(2×1)-reconstructed silicon (100) surface with one fluorine atom bonded to each dimer atom, one impact of a neutral 5 eV F atom, perpendicular incidence, target point 0.1 Å from the highest Si, line 0.59 Å from F lying 1.5 Å above the top and 0.10 Å from Si lying at the top, substrate at 0 K, depth zero at the host's highest atom and negative above it / r2SCAN molecular dynamics (remark: one trajectory, not a mean) / depth of the impinging particle after 1.2 fs of simulation time -4.28 Å / depth of the impinging particle after 9.9 fs of simulation time -3.65 Å / depth of the impinging particle after 18.8 fs of simulation time -3.02 Å / depth of the impinging particle after 32.9 fs of simulation time -2.48 Å / depth of the impinging particle after 48.7 fs of simulation time -2.20 Å / depth of the impinging particle after 66.1 fs of simulation time -1.70 Å